{"formula": "monoclinic Hf1 O4 Ti1", "sg": "No. 7", "xc": "GW (G0W0 from PBE)", "calculated E_gap [eV]": 4.67, "observed": "Hf1 O4 Ti1 (orthorhombic, Pbcn): optical gap = 3.42 eV (film, annealed, indirect allowed transition, XPS Hf:Ti 0.38:0.62, optical absorption)"}
{"formula": "trigonal Hf1 S1 Se1", "sg": "No. 156", "xc": "LDA (VWN)", "calculated E_gap [eV]": 0.40}